Calculated properties

Pnma LaLuO3(001) on Pn-3m Cu2O(110)
functional: r2SCAN+rVV10 with HSE06 band edges
valence offset (film less substrate): -1.89 eV
conduction offset (film less substrate): 2.72 eV

P63/mmc Ti3Al(20-21) on Pnnm CrB4(100)
functional: r2SCAN+rVV10
work of separation: 6.73 J/m²
shortest distance across: 2.23 Å
contact potential: -0.273 eV

I41/a BaWO4(001) on Fd-3m Si(110), fit 2
functional: r2SCAN+rVV10
work of separation: 0.907 J/m²
shortest distance across: 1.69 Å
interface dipole: -2.22 eV

cubic OsSi (100)/α-AlAsO4 (10-12) interface, coincidence cell 2
functional: r2SCAN+rVV10
shortest distance across: 1.69 Å

vertical HfNI/SnS heterostructure of monolayers
functional: r2SCAN+rVV10 with HSE06 band edges
electron barrier from the lower sheet into the upper: -0.962 eV

cubic LaP (100)/orthorhombic PtGeSe (010) interface
functional: r2SCAN+rVV10
work of separation: 0.864 J/m²
shortest distance across: 3.01 Å
interface dipole: -1.19 eV

SiC (110) (F-43m) on hexagonal BeO (11-20)
functional: r2SCAN+rVV10 with HSE06 band edges
valence offset (film less substrate): 3.23 eV
conduction offset (film less substrate): -4.14 eV

cubic PrN (100) on cubic MgS (100)
functional: r2SCAN+rVV10 with HSE06 band edges
remark: 4f levels left out
valence offset (film less substrate): 0.721 eV
conduction offset (film less substrate): -2.70 eV